* sinoite (Si₂N₂O), Cr-on-Si substitution (Cr_Si), lowest-energy configuration for each charge state: DD-r2SCAN (remark: the supercell may bias an open shell's anisotropy; not checked against measurements) slope of the formation energy with tensile biaxial strain in the (001) plane (charge -1, Fermi level at the valence band top) -196 meV/%, slope of the formation energy with tensile strain under uniaxial stress along [100] (charge -1, Fermi level at the valence band top) -116 meV/%
* baddeleyite-type HfO₂, complex formed by F at an interstitial site and a F-on-O substitution (Fᵢ–F_O), lowest-energy configuration for each charge state: DD-r2SCAN (remark: the supercell may bias an open shell's anisotropy; not checked against measurements) slope of the formation energy with tensile biaxial strain in the (001) plane (charge -1, Fermi level at the valence band top) -13 meV/%, slope of the formation energy with tensile strain under uniaxial stress along [100] (charge -1, Fermi level at the valence band top) -36 meV/%
* InGaZnO₄ [No. 10], complex formed by a N-on-O substitution and a F-on-O substitution (N_O–F_O), ordered cation sublattice, most stable configuration taken separately for each charge state: r²SCAN (remark: the supercell may bias an open shell's anisotropy; not checked against measurements) slope of the formation energy with tensile biaxial strain in the (001) plane (charge +1, Fermi level at the valence band top) 38 meV/%, slope of the formation energy with tensile strain under uniaxial stress along [100] (charge +1, Fermi level at the valence band top) 6 meV/%
* cuprite Cu₂O, complex formed by H at an interstitial site and a Cl-on-O substitution (Hᵢ–Cl_O), lowest-energy configuration for each charge state: HSE (remark: the supercell may bias an open shell's anisotropy; not checked against measurements) slope of the formation energy with tensile biaxial strain in the (001) plane (charge +1, Fermi level at the valence band top, minimum over orientations) -37 meV/%, slope of the formation energy with tensile biaxial strain in the (001) plane (charge +1, Fermi level at the valence band top, maximum over orientations) -1 meV/%, slope of the formation energy with tensile strain under uniaxial stress along [110] (charge +1, Fermi level at the valence band top, minimum over orientations) -40 meV/%, slope of the formation energy with tensile strain under uniaxial stress along [110] (charge +1, Fermi level at the valence band top, maximum over orientations) 17 meV/%
* bixbyite In₂O₃, vanadium-on-In substitution, lowest-energy configuration for each charge state: r²SCAN (remark: the supercell may bias an open shell's anisotropy; not checked against measurements) slope of the formation energy with tensile biaxial strain in the (001) plane (charge 0, minimum over orientations) 72 meV/%, slope of the formation energy with tensile biaxial strain in the (001) plane (charge 0, maximum over orientations) 76 meV/%, slope of the formation energy with tensile strain under uniaxial stress along [110] (charge 0, minimum over orientations) 23 meV/%, slope of the formation energy with tensile strain under uniaxial stress along [110] (charge 0, maximum over orientations) 26 meV/%
* alpha-Al₂O₃ [No. 167], Ni-on-Al substitution (Ni_Al), lowest-energy configuration for each charge state: DD-r2SCAN (remark: the supercell may bias an open shell's anisotropy; not checked against measurements) slope of the formation energy with tensile biaxial strain in the (001) plane (charge -1, Fermi level at the valence band top) -219 meV/%, slope of the formation energy with tensile strain under uniaxial stress along [100] (charge -1, Fermi level at the valence band top) -77 meV/%
* CaF2 [Fm-3m], O on F's site, in its lowest form at each charge: r²SCAN (remark: the supercell may bias an open shell's anisotropy; not checked against measurements) slope of the formation energy with tensile biaxial strain in the (001) plane (charge 0, minimum over orientations) -65 meV/%, slope of the formation energy with tensile biaxial strain in the (001) plane (charge 0, maximum over orientations) 6 meV/%, slope of the formation energy with tensile strain under uniaxial stress along [110] (charge 0, minimum over orientations) -17 meV/%, slope of the formation energy with tensile strain under uniaxial stress along [110] (charge 0, maximum over orientations) 2 meV/%
* beta-Ga₂O₃ [No. 12], Cu-on-Ga substitution (Cu_Ga), lowest-energy configuration for each charge state: HSE (remark: the supercell may bias an open shell's anisotropy; not checked against measurements) slope of the formation energy with tensile biaxial strain in the (001) plane (charge 0) 19 meV/%, slope of the formation energy with tensile strain under uniaxial stress along [100] (charge 0) 6 meV/%